Computed values

## Ni, spin-unpolarized
LDA results
remark: doubtful: it includes the strain energy of another functional's geometry
total energy relative to the FM-initialised calculation: 40.53 meV per Ni atom